First-principles data

| formula | symmetry | case | method | defect formation energy [eV] |
|---|---|---|---|---|
| ordered Mg0.375Cd0.375Zn0.25S | P-4, #81 | neutral Zn vacancy (V_Zn) (site 1 of 2), 32-atom cell, from the pure elements | r2SCAN | 4.97 |
| InGa4AsSb4 | R3m | neutral Ga interstitial, 30-atom cell, from the pure elements | r2SCAN | 1.96 |